First-principles data

compound	space group	case	functional	remark	result
elementary step WCl6* + H* → WCl5* + HCl* on W(110)	-	-	harmonic transition-state theory on optB88-vdW//rev-vdW-DF2	the same calculation in rev-vdW-DF2 missed its lab check on barriers; only an estimate, as no saddle converged; further bonds break past the saddle	log10 k_fwd (s⁻¹ per site, unit coverages) at 200 °C 7.1; log10 k_fwd (s⁻¹ per site, unit coverages) at 300 °C 8.1; log10 k_fwd (s⁻¹ per site, unit coverages) at 400 °C 8.8; log10 of the reverse reaction rate per site in s⁻¹ at unit coverages and 300 °C -5.0
a-In–Ga–Zn–O with cation ratio In:Ga:Zn = 5:1:6	-	O atom (bonded to 2 In, 1 Ga and 1 Zn; 2.67 Å from the defect) at an O vacancy holding one H (charge -1; as H on metal; the missing O was bonded to 2 In and 1 Ga; nearest metals Ga at 1.6 Å, In at 1.7 Å, In at 2.4 Å, Zn at 3.3 Å and Zn at 3.7 Å)	DFT (r2SCAN)	not checked against measurements; a learned potential made the glass; it may ionize in a larger cell; metals trap two of the electrons, and in HSE06 such forms are almost never as stable as charge +1; without the cell's charged background, about 0.2 eV higher per unit of positive charge; with the core hole its sign may differ	initial-state chemical shift of the O 1s binding energy from its mean in the defect-free film -0.04 eV; initial-state O 1s core-level shift (CLS) from the same atom's binding energy in the pristine structure -0.14 eV
O vacancy in the interfacial region of orthorhombic Hf0.5Zr0.5O2(100) on amorphous Al2O3	-	0.0 Å from interface 1 on the amorphous Al2O3 side	hybrid DFT (HSE06)	one site in one model; the glass itself may hold the carrier; this method missed its lab check	ε(0/-1) above the valence band of orthorhombic-phase Hf0.5Zr0.5O2 5.29 eV
sapphire (alumina)	-	Ge substituting for Al complexed with Zn substituting for Al, charge +1, spin 1/2, about C1 symmetry, nucleus: O with 3 Al at 1.86 to 1.95 Å and 1 Zn at 1.92 Å, 3.93 Å from the atom with the most spin	r2SCAN on HSE06 geometries	-	quadrupolar coupling constant χ of oxygen-17 -3.89 MHz; N↑ − N↓ in the atom's Voronoi cell 0.156 electrons
Nb	Im-3m	dissolved Ir	DFT (r2SCAN)	this method missed its lab check on differences between solutes	activation energy for vacancy-mediated diffusion at equilibrium, referenced to the most stable site 4.52 eV
amorphous Ga-Zn oxide (Ga:Zn = 5:1)	-	metal atom (of those within 4 Å) whose 1s level changes most at an O vacancy (charge +2)	HSE06 on r2SCAN geometries	such values missed their lab check; a learned potential made the glass; some sites include a lasting rearrangement of the glass	magnitude of the ⁷¹Ga quadrupole coupling constant C_Q, averaged over 28 sites where the metal is Ga 27.5 MHz; min abs(C_Q) of ⁷¹Ga for 28 sites with Ga as that atom 10.5 MHz; largest magnitude of the ⁷¹Ga quadrupole coupling constant C_Q over 28 sites where the metal is Ga 61.6 MHz; site-to-site variation (1σ) in the magnitude of the ⁷¹Ga nuclear quadrupole coupling constant C_Q among 28 gallium sites 12.9 MHz; mean magnitude of the ⁷¹Ga quadrupole coupling constant C_Q over the 22 sites bonded to 4 O 27.3 MHz; mean magnitude of the ⁷¹Ga quadrupole coupling constant C_Q over the 5 sites bonded to 5 O 21.5 MHz
Ge-Ge bond oxidation of GeH(GeH3)(OH)-GeH3 (germanium cluster model) by H2O2 with HCl in aqueous solution	-	3 extra explicit H2O, preassociated etchant at 1 mol/L, multistep oxidation	PBE0-D3(BJ)/SMD//B3LYP-D4	this method missed its lab check; no saddle was found, so a constrained structure stands in for it	activation free energy from the separated reactants to the first transition state (Ge–O bond formation) at 25 °C 20.7 kJ/mol
a-SiO2 between two TaN(001) contacts (4.0 extra O/nm²)	-	Ta atom (bonded to 2 O at 1.93 to 2.30 Å and 4 N at 2.13 to 2.31 Å; bonded to the added O; in the electrode's outer plane) at O on N's site (in the electrode's outer plane) in a stack	PBEsol ΔSCF on r2SCAN geometries	atoms' shifts narrowly missed their lab check; one small model of the interface	Ta 4f core-level shift relative to the same atom in the defect-free structure -0.21 eV; Ta 4f initial-state shift referenced to the same atom without the defect -0.20 eV; ΔEB^final(Ta 4f), screening term only, vs. the same atom without the defect -0.01 eV